First-principles data

We ran r²SCAN on Bi2O3 in P-1, triclinic (spin-paired calculation) and found that its ρ_calc is 8.59 g/cm³ and its cohesive energy is 3.87 eV per atom. In the lab, Bi2O3 (P21/c) shows a cohesive energy of 1735.6 kJ/mol (298 K, standard enthalpy of atomisation). In the lab, Bi2O3 (monoclinic, P21/c) shows a density of 9200 kg/m³. When Ba2AuO3 in Immm, orthorhombic is calculated with r2SCAN+rVV10, the shear elastic modulus is 39 GPa and the Young's modulus E is 103 GPa. When TaTeSe in Cm, monoclinic is calculated with r2SCAN+D4, the average volume per atom is 24.7 Å³ per atom. We ran r²SCAN on TiTaGeSi3 in C2, monoclinic and found that its net spin moment is 0.00 μB/atom. When Hf2Be2PbTe2 in Cmmm, orthorhombic is calculated with r2SCAN+rVV10, the shear elastic modulus is 43 GPa and the Young's modulus E is 107 GPa. When a FeCuAl2(331) slab in Fm-3m, cubic is calculated with r²SCAN, the work function φ is 4.60 eV. We ran HSE on TlZnBO3 in P-1 and found that its computed smallest direct band-gap energy Eg,dir is 4.06 eV. When thortveitite-type Mg2As2O7 is calculated with an optimally tuned hybrid (PBE-based), the optimally tuned short-range exact-exchange fraction is 32.1 % and the WF spread Ω for the orbital used to tune the hybrid is 0.84 Å². We ran r²SCAN on Bi5Ru2O12 in C2/m and found that its shear elastic modulus is 44 GPa and its Young's modulus E is 118 GPa. We ran r²SCAN on CaYScHfO6 in Pc, monoclinic and found that its self-trapped hole (STH) binding energy is 0.56 eV and its depth of the hole polaron level is 1.62 eV. When a HfTi2N3(101) slab in Pnma, orthorhombic is calculated with r²SCAN, the work function φ is 2.31 eV. When BaSi2O5 in Pnma is calculated with a learned potential, on slabs that it relaxed and DFT didn't, the mean surface energy γ of the equilibrium morphology (slabs relaxed by ML force field, not by DFT) is 0.91 J/m², the area fraction of the dominant facet family in the Wulff shape (MLIP-relaxed slabs, no DFT relaxation) is 42 %, the Wulff shape flatness (MLIP-relaxed slabs, no DFT relaxation) is 1.32, the Wulff shape elongation (MLIP-relaxed slabs, no DFT relaxation) is 1.73 and the sphericity of the equilibrium crystal shape from slabs relaxed with a machine-learning potential rather than DFT is 0.83. When β-CuI in P-3m1, trigonal is calculated with DD-r2SCANH with spin-orbit coupling, the computed bandgap is 3.24 eV. Measurements on CuI (zincblende, F-43m) find a band gap of 3.1 eV. We ran GGA-PBEsol on a Hf7N(10-12) slab in P63/mmc, hexagonal and found that its work function φ is 3.86 eV. When Zr3Co11B4 in P6/mmm, hexagonal is calculated with r²SCAN, the average volume per atom is 11.1 Å³ per atom. When fluorite-type PbF2 is calculated with r²SCAN, the E_form is -2.56 eV per atom. Experiment gives it a formation enthalpy of -161.6 kcal/mol, or -2.336 eV/atom (β, 298 K).